HfCp2Cl2 adsorbed on dried amorphous SiO2, with strained, exposed Si and 1.4 free OH per nm², undissociated, 0.69 molecules/nm² by r²SCAN+rVV10 (remark: this method missed its lab check; one small patch, and a learned potential made the glass; the surface is metastable, as it has a lower form) => adsorption energy (negative if bound) -1.15 eV
adsorbed AsH3 on bare Pt(111), undissociated, 0.94 molecules/nm² by vdW-DF2 (remark: the same calculation in r2SCAN+rVV10 missed its lab check; at best metastable, as a reacted form is lower in r2SCAN+rVV10) => adsorption energy (negative if bound) -0.88 eV
CH3NH2 adsorbed on the Si-terminated (10-11) surface of hexagonal MoSi2 by optB88-vdW//rev-vdW-DF2 (remark: the same calculation in rev-vdW-DF2 missed its lab check) => adsorption energy E_ads (negative = bound) -1.27 eV, formation energy referenced to gas-phase CH4, NH3 and H2 -0.24 eV
atomic Cl adsorbate on a free-standing single layer of MoSe2, at an adsorbate coverage of 0.66 per square nanometre by HSE06-D3//r²SCAN+rVV10 (remark: not checked against measurements) => adsorption energy (negative if bound) -0.99 eV, E(adsorbate/surface) − E(surface) − ½E(Cl2) 0.33 eV
Si(100)-(2×1) with one OH and one H on each dimer (OH all on the same side of the row) and adsorbed SF6, undissociated, 0.85 molecules/nm² by rev-vdW-DF2//r²SCAN+rVV10 (remark: not checked against measurements; at best metastable, as a reacted form is lower in r2SCAN+rVV10) => adsorption energy (negative if bound) -0.19 eV
CF4 adsorbed on the Ir (211) facet by rev-vdW-DF2 (remark: this method missed its lab check) => adsorption energy E_ads (negative = bound) -0.18 eV, formation energy referenced to gas-phase HF, CH4 and H2 2.33 eV
HfCp(NMe2)3 adsorbed on a free sheet of graphene, undissociated, 0.77 molecules/nm² by r²SCAN+rVV10 (remark: not checked against measurements) => adsorption energy (negative if bound) -0.69 eV
InCp adsorbed on hydroxylated β-Ga2O3(010), with 5.8 terminal OH and 5.8 bridging OH per nm², coverage 0.73 per nm², intact by RPBE-D3//r²SCAN+rVV10 (remark: not checked against measurements) => adsorption energy (negative if bound) -0.70 eV
Al(CH3)Cl2 on Al-terminated θ-CuAl2(001) by rev-vdW-DF2 (remark: this method missed its lab check) => adsorption energy E_ads (negative = bound) -1.64 eV, formation energy referenced to solid Al and gas-phase CH4, HCl and H2 -3.17 eV
C6H6 adsorbed on N/Ti-terminated TiN(100) by optB88-vdW//rev-vdW-DF2 (remark: the same calculation in rev-vdW-DF2 missed its lab check) => adsorption energy E_ads (negative = bound) -0.77 eV, E_f (vs. CH4(g), H2(g)) 5.50 eV
Ga(iPr)3 adsorbed on hydroxylated α-Al2O3(0001), with 15.3 bridging OH per nm², coverage 0.73 per nm², intact by ωB97M-V//r²SCAN+rVV10 (remark: not checked against measurements) => adsorption energy (negative if bound) -1.22 eV
Si-terminated C49-TiSi2(021) slab (cell edges a < c < b) with adsorbed Si2Cl6 by r²SCAN+rVV10//rev-vdW-DF2 (remark: the same calculation in rev-vdW-DF2 missed its lab check) => adsorption energy E_ads (negative = bound) -0.49 eV, formation energy referenced to gas-phase HCl, SiH4 and H2 -5.41 eV
Ru(EtCp)2 adsorbed on fluorinated wurtzite ZnO(10-10), with 11.9 F per nm², undissociated, 0.50 molecules/nm² by rev-vdW-DF2//r²SCAN+rVV10 (remark: not checked against measurements; the surface is metastable, as it has a lower form; a bond of the surface opens) => adsorption energy (negative if bound) -1.38 eV
TiI4/H/Si0.5Ge0.5(100)-(2×1) with 1 ML H, i.e. one H per surface dimer atom, undissociated, 0.82 molecules/nm² by HSE06-D3//r²SCAN+rVV10 (remark: not checked against measurements; one random arrangement of the alloy) => adsorption energy (negative if bound) -0.84 eV
CH4 adsorbed on chlorinated monoclinic HfO2(-111), with 2.3 terminal Cl and 6.9 bridging Cl per nm², coverage 0.76 per nm², intact by rev-vdW-DF2//r²SCAN+rVV10 (remark: not checked against measurements) => adsorption energy (negative if bound) -0.14 eV
SiH4 adsorbed on Mo(110) with an O precoverage of 10.7 nm⁻², supercell area of 1.12 nm² by rev-vdW-DF2 (remark: this method missed its lab check on clean surfaces; an adsorbed state may be short-lived; it may split as it lands; the layer has a lower arrangement that the search missed) => adsorption energy E_ads (negative = bound) -0.69 eV
ZnEt2 adsorbed on bare Ta(110), undissociated, 0.81 molecules/nm² by r²SCAN+rVV10 (remark: this method missed its lab check; at best metastable, as a reacted form is lower in r2SCAN+rVV10) => adsorption energy (negative if bound) -2.03 eV
HfCl4/β-Si3N4(10-10) (clean surface), undissociated, 0.76 molecules/nm² by RPA+rSE@PBEsol//r²SCAN+rVV10 (remark: not checked against measurements; partly dissociated, with a bond stretched by over 18%; at best metastable, as a reacted form is lower in r2SCAN+rVV10) => adsorption energy (negative if bound) -2.03 eV
WF6 at the clean hexagonal La2O3(0001) surface, undissociated, 0.83 molecules/nm² by r²SCAN+rVV10 (remark: not checked against measurements; a bond of the surface opens) => adsorption energy (negative if bound) -2.81 eV
NH3 on fluorinated rutile SnO2(110) (4.7 terminal F and 4.7 bridging F per nm²), undissociated, 0.78 molecules/nm² by HSE06-D3//r²SCAN+rVV10 (remark: not checked against measurements; depends on the slab's thickness) => adsorption energy (negative if bound) -1.17 eV
θ-TaN(0001) with a full layer of NH in the next N sites and adsorbed H2, undissociated, 1.12 molecules/nm² by r²SCAN+rVV10 (remark: not checked against measurements; an idealized termination) => adsorption energy (negative if bound) -0.06 eV
benzotriazole adsorbed on bare α-MoO3(010), undissociated, 0.77 molecules/nm² by RPBE-D3//r²SCAN+rVV10 (remark: the gap nearly closes, so it's sensitive to the cell and method) => adsorption energy (negative if bound) -0.43 eV
atomic Cl adsorbed on Sc/Si-terminated ScSi(010) (axes c < a < b) by rev-vdW-DF2 (remark: this method missed its lab check; the program warned about an electronic state) => adsorption energy E_ads (negative = bound) -4.83 eV, E_f (vs. HCl(g), H2(g)) -2.56 eV
SiHF3 adsorbed on Si/Ti-terminated Ti5Si3(0001) by RPBE//rev-vdW-DF2 (remark: the same calculation in rev-vdW-DF2 missed its lab check; the program warned about an electronic state) => adsorption energy E_ads (negative = bound) -1.04 eV, formation energy referenced to gas-phase HF, SiH4 and H2 -4.56 eV